DFT results

Compound & Symmetry & Case & Theory & Quadrupole coupling eQVzz/h of ¹¹B [MHz] & Net spin on the atom (in its Voronoi cell) [electrons] \\
\hline
h-BN & P6_3/mmc, hexagonal & N_B-H_i pair, at the measured lattice, charge 0, spin 1/2, about Cs symmetry, nucleus: B with 3 N at 1.43 to 1.44 Å, 2.44 Å from the atom with the most spin, mean of 2 alike & r2SCAN on HSE06 geometries & 3.66 & 0.019 \\